DFT results

## monoclinic H$_2$InCrO$_4$ in Pm
PBE results
largest spin moment on one atom: 2.842 μB

## tetragonal K$_4$Na$_2$MnCl$_8$ (potassium sodium manganese chloride) in I4/mmm
r2SCAN results
largest spin moment on one atom: 4.472 μB
energy of mixing from Na6MnCl8 and K6MnCl8 in the Fm-3m structure: 33.38 meV/atom

## tetragonal Mg$_2$ZnO$_3$ (magnesium zinc oxide) in I4/mmm, N$_{\mathrm{O}}$ defect (next to 2 Mg and 4 Zn), under +0.75% of biaxial strain in the (001) plane, 6.67% N
SCAN results
largest spin moment on one atom: 0.321 μB

## beta-Cu2P2O7 in C2/m, (110) surface, 5.2 Å film
PBE results
largest spin moment on one atom: 0.574 μB